{"formula": "W2AlGaS8", "sg": "Cm", "xc": "r²SCAN", "mean distance from Al to its 5 nearest neighbours [Å]": 2.342, "mean distance from Ga to its 5 nearest neighbours [Å]": 2.377}